Computed values

HISS predicts that the point defect Cd_Hf in monoclinic hafnium(IV) oxide (net magnetization 1 μB (q = -1), 0 μB (q = -2)) (remark: one charge is never the lowest (negative U); the host also self-traps holes; such values missed their lab check) has a photon energy of vertical emission on hole capture at charge -2, if radiative of 0.40 eV and a vertical absorption energy for exciting a valence band electron to the defect at charge -1 of 3.05 eV.